| compound | space group | system | functional | result |
|---|---|---|---|---|
| Au1 Hf3 Sb2 Zr3 | P31m, trigonal | - | HSE | density of states within about 0.4 eV of the Fermi level 0.450 states/eV per atom |
| Cl2 Ni1 | P63mc, hexagonal | nanosheet, N = 2 layers | DFT-LDA | cleavage energy 0.16 J/m² |
| C2 Mo3 N2 Ru1 | P-3m1, trigonal | W at the Mo position (W_Mo) (next to 3 C and 3 N), site fraction 1/12 | r²SCAN | lattice constant a 2.894 Å; lattice constant c 11.18 Å; mean distance from the doped site to its 6 nearest neighbours 2.143 Å; change in volume per atom 0.129 % |
| Ir1 Si1 Y2(010) surface | Amm2, orthorhombic | 10.3 Å thick | PET-OMat-S (machine-learned potential) | surface energy 1.15 J/m² |
| Se4 Sn1 Zr1 | I-4, tetragonal | I at the Se position (I_Se), site fraction 1/20 | HSE | calculated widest gap near the Fermi level 1.415 eV; calculated gap between filled and empty levels 0.000 eV |
| Au1 Sb1 Sr2 | Fm-3m, cubic | - | r²SCAN | calculated band gap 0.85 eV |
| Au2 K1 Te2 Tl1(11-20) surface | P-3m1, trigonal | 7.0 Å thick | PET-MAD-S 1.6 (machine-learned potential) | surface energy 0.22 J/m² |
| Sb1 Sc2 Se1 | Pmmn, orthorhombic | - | r²SCAN | lattice constant a 4.022 Å; lattice constant b 6.666 Å; lattice constant c 7.007 Å; density 5.139 g/cm³; mean distance to the nearest neighbour 2.821 Å; shortest distance between two atoms 2.793 Å |
| Ba2SrMg | P4/mmm | - | GGA-PBEsol | volume 47.8 Å³ per atom |
| Au1 Mg2 Rh1(110) surface | Fm-3m, cubic | 8.9 Å thick | r²SCAN | work function 4.25 eV |
| Hf5Ru6Sn | Immm | (001) surface, 6.8 Å film | r²SCAN | density of states within about 0.2 eV of the Fermi level 0.688 states/eV per atom |
| Ca4 Ga3 Mg1 | P4/mmm, tetragonal | neutral Ga-site vacancy (V_Ga) (site 2 of 3), supercell of 32 atoms | HSE | density of states within about 0.4 eV of the Fermi level 0.410 states/eV per atom |